Computed values

NaTlCaO3 (P2_1/m) was studied in DFT (r2SCAN), where its formation energy equals -1.86 eV/atom. Within hybrid DFT (HSE06), C13H14BClN4O4 (P-1) is found to have a calculated Eg (direct) of 4.34 eV and a calculated band gap with SOC of 4.32 eV.